DFT results

[r2SCAN] DyCoC6N6 in #194: root-mean-square displacement of Dy along one axis at 298 K = 0.086 Å, root-mean-square displacement of Co along one axis at 298 K = 0.087 Å, root-mean-square displacement of C along one axis at 298 K = 0.123 Å, root-mean-square displacement of N along one axis at 298 K = 0.165 Å
[r2SCAN+U] MnLiCs2O4 in #36: root-mean-square displacement of Cs along one axis at 298 K = 0.138 Å, root-mean-square displacement of Li along one axis at 298 K = 0.130 Å, root-mean-square displacement of Mn along one axis at 298 K = 0.108 Å, root-mean-square displacement of O along one axis at 298 K = 0.140 Å